Task: estimate the GGA-PBEsol result for C substituting for N (next to 1 Mo and 5 Nb) in Nb3MoN4 (space group Amm2) (25% C).
Answer: D(E) averaged from about 0.4 eV below to about 0.4 eV above EF 0.173 states/eV per atom

Task: estimate the rMS-RPBEl result for a hafnium dopant on a titanium site (HfTi) in orthorhombic TiClI2 (space group Ama2) (1-in-8 replacement) (remark: doubtful: the cells may differ in a second way, such as a distortion that only some of them made, so their differences needn't come from the stated change).
Answer: D(E) averaged from about 0.4 eV below to about 0.4 eV above EF 0.401 states/eV per atom, spin polarization around the Fermi energy 62.63 % and maximum atom-resolved spin moment 1.049 μ_B

Q: What does GGA-PBEsol give for orthorhombic MoWV6 (space group Amm2)?
A: The D(E) averaged from about 0.4 eV below to about 0.4 eV above EF is 1.254 states/eV per atom.

Task: estimate the r²SCAN result for a neutral vacant tungsten site (VW) (next to 6 Mo and 2 W) in rhombohedral Mo2W3Nb2 (space group R-3m) (28-site supercell).
Answer: D(E) averaged from about 0.4 eV below to about 0.4 eV above EF 0.618 states/eV per atom

Task: estimate the HSE result for a neutral palladium-on-scandium antisite defect (PdSc) (14-fold site) in rhombohedral GaAu2PdSc4 (space group R-3m) (32-site supercell).
Answer: D(E) averaged from about 0.4 eV below to about 0.4 eV above EF 0.465 states/eV per atom

Q: What does HSE give for a gallium dopant on a germanium site (Ga_Ge) in orthorhombic V5B2Ge (space group Fmmm) (1-in-4 replacement)?
A: The D(E) averaged from about 0.4 eV below to about 0.4 eV above EF is 0.339 states/eV per atom.

Task: estimate the r²SCAN result for a neutral vacant zinc site (VZn) (site 1 of 3) in tetragonal Al3Zn4MgCa2 (space group P-4m2) (30-site supercell).
Answer: D(E) averaged from about 0.4 eV below to about 0.4 eV above EF 0.420 states/eV per atom

Task: estimate the r²SCAN result for a bismuth dopant on a molybdenum site (BiMo) (site 2 of 6) in trigonal Mo6Nb2CN7 (space group P3m1) (16.7% Bi doping) (remark: doubtful).
Answer: D(E) averaged from about 0.4 eV below to about 0.4 eV above EF 0.342 states/eV per atom